Calculated properties

Formula & Space group & Theory & Remark & Enthalpy of mixing ΔH$_{mix}$ from the I4/mmm end members HfVSn and ZrVSn [meV atom⁻¹] \\
\hline
HfZrV$_{2}$Sn$_{2}$ & No. 63 & r2SCAN & doubtful: the cell and its end members may not have kept one structure & 0.256 \\